compound; symmetry; system; method; remark; result
ordered Sc0.4In0.4Ga0.2N; R-3m; neutral Ga on the Sc site, 30-atom simulation cell, with respect to the elemental phases; DFT-PBEsol; -; E_form 4.02 eV
Pd4AuZn5; P4/mmm; neutral Zn on the Au site, cell size N_atoms = 40; DFT-PBEsol; -; near-Fermi-level density of states (DOS, window half-width ≈ 0.4 eV) 0.257 states/eV per atom
HfWRuC; P-6m2; neutral native W interstitial, cell size N_atoms = 32; TASK; -; near-Fermi-level density of states (DOS, window half-width ≈ 0.4 eV) 0.483 states/eV per atom
ZrTi2SnSe8; C2/m; -; DFT (LDA); -; near-Fermi-level density of states (DOS, window half-width ≈ 0.4 eV) 0.310 states/eV per atom
YBi2ScO6; P1; -; DFT-HSE06; doubtful: it includes the strain energy of another functional's geometry; mixing enthalpy with respect to R-3 Y3ScO6 and R-3 Bi3ScO6 17.07 meV atom⁻¹
LaSeCl; Pnma; neutral La vacancy, cell size N_atoms = 24; DFT-r2SCAN; -; "total spin moment per cell 1 μ_B; largest atomic spin magnetic moment 0.206 μ_B"
In4Ga4Se7Te; P1; neutral Ga vacancy (site 2 of 4), 32-atom cell, from the pure elements; HSE06+D3(BJ); doubtful: it includes the strain energy of another functional's geometry; E_form 2.82 eV
UNiAs2; P4/nmm; neutral H interstitial defect, cell size N_atoms = 32; DFT-r2SCAN; -; "near-Fermi-level density of states (DOS, window half-width ≈ 0.4 eV) 0.797 states/eV per atom; spin polarization ratio near the Fermi energy -3.54 %; total spin moment per cell 1.181 μ_B; largest atomic spin magnetic moment 2.117 μ_B"